Computed values

La$_{2}$B$_{3}$C (space group Amm2) by SevenNet-0 (machine-learned potential) (remark: doubtful: the cell and its end members may not have kept one structure) → formation energy referenced to the I4/mmm phases of LaC$_{2}$ and LaB$_{2}$ -40.85 meV/atom